compound & system & functional & remark & result \\
\hline
the reaction HCOOH* → CHOH* + O* on Ru(10-15) precovered with 1.8 (EtCp) per nm² & 1.69 nm² cell & rev-vdW-DF2 & this method missed its lab check on clean surfaces' barriers; any barrier to entering the layer is left out & energy of the transition state relative to the gas-phase reactant -0.48 eV \\
the reaction (CH3)3CNH2* → CH3C(CH2)(CH3)NH2* + H* on Mo(110) precovered with 5.3 I per nm² & 1.12 nm² cell & optB88-vdW//rev-vdW-DF2 & the same calculation in rev-vdW-DF2 missed its lab check on clean surfaces' barriers; any barrier to entering the layer is left out & energy of the transition state relative to the gas-phase reactant 0.27 eV \\
dissociation step *RhCl(CO)$_2$ → *RhCl(CO) + *CO on B/Rh(211) with 10.3 B atoms per nm² already on the surface & in-plane cell area 1.07 nm² & rev-vdW-DF2 & this method missed its lab check on clean surfaces' barriers & energy of the transition state relative to the gas-phase reactant -3.83 eV; energy of the transition state less that on the clean surface, both relative to the gas 0.51 eV \\